{"formula": "bare GaN(10-10)", "case": "surface Ga atom (bonded to 3 N, and to O of the adsorbate; level with the adsorbate-free surface's top heavy atom; one of 2 alike) beside reacted HCOOH (split into CHO2 (on Ga) and H (on N)), coverage 1.01 per nm²", "xc": "PBEsol ΔSCF on r2SCAN+rVV10 geometries", "remark": "its lab check passed, but had no case like this; its calibration, in a metal, may not carry over; other products may be lower", "Ga 2p3/2 BE (vs. E_vac of the adsorbate-free surface, one-point calibration to experiment) [eV]": 1121.73}